Calculated properties

1. V_Mo with a neighbouring H adatom in free-standing 1L 2H-MoS2: hybrid DFT (HSE06) (remark: not checked against measurements) formation energy when neutral (from H2 gas and bcc Mo) 7.31 eV
2. Mn-doped 2H-WS2 monolayer (free-standing) with Mn replacing W and a neighbouring adsorbed H atom: rev-vdW-DF2 (remark: a lower bound, as the guest's own compounds aren't counted; not checked against measurements) formation energy when neutral (W-rich, with Mn from α-Mn and H from H2 gas) 2.52 eV, formation energy when neutral (S-rich, with Mn from α-Mn and H from H2 gas) 0.03 eV
3. Zr_Mo point defect in suspended monolayer 2H-MoSe2: rev-vdW-DF2 (remark: a lower bound, as the guest's own compounds aren't counted; not checked against measurements) formation energy of the neutral defect (Mo-rich, Zr from hcp Zr) -0.49 eV, formation energy of the neutral defect (Se-rich, Zr from hcp Zr) -2.34 eV
4. Mo-doped 2H-WSe2 monolayer (free-standing) with Mo replacing W and a neighbouring adsorbed H atom: r2SCAN+rVV10 (remark: the same atoms are lower as another defect; not checked against measurements) formation energy when neutral (from bcc Mo, H2 gas and bcc W) 1.36 eV